Computed values

orthorhombic lithium metatantalate (LiTaO3) (Pnma) by MACE-MPA-0+D3(BJ) (machine-learned potential) -> energy relative to the R3c structure 108.1 meV/atom